With DFT (r2SCAN), we obtain for Pb3CuGe5O14 (space group C2/c) an effective density of states at the valence band edge at 300 K of 3.4e+20 cm^-3, a splitting between the top valence band and the next same-spin band of 0.00 eV and a magnitude of the VBM offset between spin channels of 0.19 eV.
Calculations on Sr2Zn2Si (space group C2/m) with DFT (r2SCAN) yield a real part of the dielectric function at 633 nm of -0.27 and an imaginary part of the dielectric function at 633 nm of 15.
Calculations on Y3Si (space group Pnma) with DFT (r2SCAN) yield an average volume of yttrium atoms by Bader partitioning of 25.0 Å^3 and an average volume of silicon atoms by Bader partitioning of 37.2 Å^3.
Calculations on CuAuTe (space group C2/m) with r²SCAN+rVV10 yield an average volume of copper atoms by Bader partitioning of 12.1 Å^3, an average volume of gold atoms by Bader partitioning of 21.0 Å^3 and an average volume of tellurium atoms by Bader partitioning of 31.2 Å^3.
Calculations on Rb3CaCe2S6 (space group C2/m) with r²SCAN+rVV10 yield a volume of 28.4 Å3/atom.
Calculations on Sr2Ag2NpS5 (space group C2/m) with DFT (r2SCAN) yield an electron mass parallel to the b-axis of 6.4 m_e and an effective electron mass at 11° to the ab-plane normal of 8.1 m_e.
Calculations on GeSbCl (space group P2/m) with r²SCAN+rVV10 yield a formation enthalpy of -0.42 eV/atom.
Calculations on RbScAu2Sb2 (space group P-3m1) with r²SCAN+rVV10 yield a 5s orbital population per Sb atom (occupied states) of 1.7, a barycentre of the filled part of the Sb 5s band referenced to the Fermi energy of -9.65 eV, a 5p orbital population per Sb atom (occupied states) of 4.0 and a barycentre of the filled part of the Sb 5p band referenced to the Fermi energy of -3.01 eV.